Calculations on Na2AgAs (space group Cmcm) with r2SCAN+rVV10 yield a density of 4.27 g/cm^3, a signed distance to the hull of all other phases (positive above) of -50 meV/atom and an atomization energy per atom of 2.57 eV atom⁻¹. Calculations on LiYCSe (space group P2₁/c) with r2SCAN+rVV10 yield a density of 4.35 g/cm^3, an atomization energy per atom of 5.32 eV atom⁻¹ and a DOS at the Fermi level of 0.10 per eV per atom. With r2SCAN+rVV10, we obtain for Zr2Br3Cl3 (space group P-62m) a density of 3.80 g/cm^3 and an atomization energy per atom of 4.39 eV atom⁻¹. Calculations on LiRuIn₂ (space group F4̄3m) with r2SCAN yield a density of 8.14 g/cm^3, an atomization energy per atom of 3.06 eV atom⁻¹ and a DOS at the Fermi level of 0.574 per eV per atom. Calculations on Pb₃Nb₆Si₄O₂₆ (space group P31m) with r2SCAN yield a density of 5.25 g/cm^3, a signed distance to the hull of all other phases (positive above) of 12 meV/atom and an atomization energy per atom of 6.30 eV atom⁻¹. Calculations on PbSi3O8 (space group Immm) with r2SCAN yield a density of 6.25 g/cm^3, a signed distance to the hull of all other phases (positive above) of 326 meV/atom and an atomization energy per atom of 5.48 eV atom⁻¹. Calculations on KTlSnTe5 (space group I4/mcm) with r2SCAN+rVV10 yield a density of 6.14 g/cm^3, a signed distance to the hull of all other phases (positive above) of 8 meV/atom and an atomization energy per atom of 2.84 eV atom⁻¹. Calculations on BaTeO₃ (space group R3m) with optB86b-vdW yield a density of 6.11 g/cm^3 and a signed distance to the hull of all other phases (positive above) of 75 meV/atom. Experiment gives Ni2B (I4/mcm) a density of 7.9 g/cm³ (298 K). Calculations on Ni₂B (space group Fm3̄m) with r2SCAN yield a density of 7.62 g/cm^3, a signed distance to the hull of all other phases (positive above) of 38 meV/atom, an atomization energy per atom of 5.42 eV atom⁻¹ and a DOS at the Fermi level of 0.40 per eV per atom. With r2SCAN, we obtain for Ba2TiNbO5S (space group P4mm) a density of 5.67 g/cm^3, a signed distance to the hull of all other phases (positive above) of 106 meV/atom, an atomization energy per atom of 6.19 eV atom⁻¹ and a DOS at the Fermi level of 0.16 per eV per atom. With r2SCAN+rVV10, we obtain for SnClF (space group Pna2₁) a density of 4.55 g/cm^3 and an atomization energy per atom of 3.73 eV atom⁻¹. With r2SCAN, we obtain for KZn₂F₅ (space group Cmmm) a density of 4.29 g/cm^3, a signed distance to the hull of all other phases (positive above) of 35 meV/atom and an atomization energy per atom of 3.73 eV atom⁻¹. Calculations on B₃As₂PO₁₂ (space group C2) with r2SCAN yield a density of 3.70 g/cm^3, a signed distance to the hull of all other phases (positive above) of 31 meV/atom and an atomization energy per atom of 5.44 eV atom⁻¹. With r2SCAN+rVV10, we obtain for GaSnO(BO₃) (space group Pbcn) a density of 5.37 g/cm^3, a signed distance to the hull of all other phases (positive above) of 187 meV/atom and an atomization energy per atom of 5.41 eV atom⁻¹. With r2SCAN, we obtain for BiHg2BeF7 (space group P1) a density of 7.27 g/cm^3, a signed distance to the hull of all other phases (positive above) of 55 meV/atom and an atomization energy per atom of 3.54 eV atom⁻¹. Calculations on NaAl₂Si₂ (space group P3̄m1) with r2SCAN+rVV10 yield a density of 2.09 g/cm^3, a signed distance to the hull of all other phases (positive above) of 113 meV/atom, an atomization energy per atom of 3.62 eV atom⁻¹ and a DOS at the Fermi level of 0.36 per eV per atom.